Calculated properties

[G0W0@ωB97X-D3(BJ)//ωB97X-D3(BJ)] gaseous SF5Cl, name: chloropentafluorosulfur (remark: not checked against measurements): binding energy of occupied level 10, counted from the highest, with levels of like energy grouped = 21.3 eV, binding energy of occupied level 11, counted from the highest, with levels of like energy grouped = 22.0 eV, binding energy of occupied level 12, counted from the highest, with levels of like energy grouped = 25.5 eV, binding energy of occupied level 13, counted from the highest, with levels of like energy grouped = 28.1 eV, binding energy of occupied level 14, counted from the highest, with levels of like energy grouped = 38.7 eV, binding energy of occupied level 15, counted from the highest, with levels of like energy grouped = 39.7 eV